Li2GaMnSe4 (P2/m), spins ferromagnetic
functional: GGA-PBEsol
magnetic moment: 0.45 μ_B/atom

ZnPt2Ge2 (P-3m1), under 4 GPa pressure
functional: r²SCAN
N(E) within ~0.2 eV of E_F: 0.381 states/eV per atom

HfTiGe2O8 (I-4), +1.6% biaxial strain in the (001) plane
functional: DD-PBE0
calculated E_g^dir: 4.141 eV
median of the energy distribution of optical transitions: 9.334 eV

NiW3 (Fm-3m)
functional: AM05
average volume per atom: 14.5 Å^3/atom

UKF6 (R-3)
functional: SevenNet-0 (machine-learned potential)
stiffness matrix element C44: 2.91 GPa
Voigt-Reuss-Hill Poisson ratio ν_VRH: 0.395
speed of sound (longitudinal, polycrystalline): 2.030 km/s
transverse sound velocity v_t of the polycrystalline aggregate: 0.848 km/s
Debye characteristic temperature from elastic data: 109.0 K

C18H22As2O4 (P-1)
functional: rVV10
E_f: -0.24 eV per atom

CuIr3La4 (Pmm2)
functional: OFR2
calculated band gap: 0.00 eV

SnSi3O8 (C2), +3% biaxial strain in the (001) plane
functional: GGA-PBEsol
orientationally averaged electronic relative permittivity ε_r,∞: 2.429
long-wavelength index of refraction (isotropic average): 1.559

zircon-type YbAsO4, under uniaxial strain of +3% in the [001] direction
functional: r²SCAN
remark: doubtful
hole effective mass (harmonic mean over directions): 2.494 m_e

ordered PbS0.25Te0.75 (R-3m), R3m ordering, 12% unlike pairs
functional: PET-OMat-S (machine-learned potential)
E_f: -0.43 eV per atom

Pd2Rh7Ni (C2)
functional: r²SCAN
N(E) within ~0.2 eV of E_F: 1.347 states/eV per atom
spin polarization around the Fermi energy: -3.57 %
largest on-site spin moment: 0.963 Bohr magnetons

CaSeO3 (P2_1/c), under biaxial strain of -0.75% in the (010) plane
functional: GGA-PBEsol
hole effective mass (harmonic mean over directions): 3.441 m_e
strain energy: 0.814 meV atom⁻¹
mean in-plane normal stress in the tension-positive convention: -0.939 GPa

BiLa4S7 (P-4m2)
functional: OFR2
calculated band gap: 0.00 eV

Ti4MgN5 (Immm)
functional: r2SCAN+SOC
remark: doubtful: it includes the strain energy of another functional's geometry
E_f: -1.81 eV per atom

Ga5Al2P3Sb4 (R3m)
functional: SOGGA
average volume per atom: 24.7 Å^3/atom

AuGe4BiSb4 (P2), under 3 GPa pressure
functional: LDA
N(E) within ~0.2 eV of E_F: 0.451 states/eV per atom